Computed values

Crystal  System  Method  Remark  Result
SiH₂Cl₂ on clean α-Al₂O₃(0001)  molecular adsorption, coverage 0.73 nm⁻²  r²SCAN+rVV10  at best metastable, as a reacted form is lower in r2SCAN+rVV10  shortest bond from adsorbate Cl to surface Al 2.49 Å; largest change in Si-Cl bond length on adsorption 0.064 Å; largest change in Si-H bond length on adsorption -0.011 Å
atomic Cl adsorbed on Al-terminated θ-CuAl2(001) precovered with 3.4 CH3CH(CH2)CH3 per nm²  periodic surface cell of 1.46 square nanometres  rev-vdW-DF2  the surface itself rearranges  shortest bond from adsorbate Cl to surface Al 2.21 Å
Cl* on Al/Rh-terminated RhAl(110)  -  rev-vdW-DF2  -  shortest bond from adsorbate Cl to surface Al 2.34 Å; shortest bond from adsorbate Cl to surface Rh 2.63 Å
Al(CH₃)₂Cl₂ on Al-terminated Al₃Ti(110)  -  rev-vdW-DF2  -  shortest bond from adsorbate Cl to surface Al 2.42 Å; Al-C bond length within the adsorbate 1.95 Å; Al-Cl bond length within the adsorbate 2.31 Å
atomic Cl adsorbed on Al/Ni-terminated NiAl(110) precovered with 7.5 AlCl per nm²  0.94 nm² cell  rev-vdW-DF2  the layer rearranges into a higher form than its reference, and a lower one may exist; an adsorbed state may be short-lived  shortest bond from adsorbate Cl to surface Al 2.40 Å; shortest bond from adsorbate Cl to surface Ni 2.47 Å
TiCl₄ on clean AlN(101̄0)  molecular adsorption, coverage 1.08 nm⁻²  r²SCAN+rVV10  partly dissociated, with a bond stretched by over 18%  shortest bond from adsorbate Cl to surface Al 2.24 Å; shortest bond from adsorbate Ti to surface N 1.94 Å; largest change in Ti-Cl bond length on adsorption 0.450 Å